Calculated properties

Compound, Space group, System, Method, Remark, Frequency of the lowest Γ-point optical mode (negative values denote imaginary frequencies) [cm-1]
In₂GeS, R3m, -, LDA, -, 37.43
Co₃PtGeSi₃, Pm, -, MACE-MPA-0 (machine-learned potential), -, 97.79
hcp metallic lithium, P6₃/mmc, uniaxial [112̄0] strain of +1%, PBE, doubtful, 114.3
NbSiC₂, P6₃mc, at 20 GPa, PET-OMAD-S (machine-learned potential), -, 62.93
Pt₃CoGe₂Si₂, Pm, -, PET-OMat-S (machine-learned potential), -, 55.01
GaTe, -, sheet, PET-OMat-S+D3(BJ) (machine-learned potential), -, 41.20
AgTlI₂, I4/mcm, -, SevenNet-0 (machine-learned potential), -, 10.55
MnOsSn, P6₃/mmc, -, SevenNet-0 (machine-learned potential), -, -79.66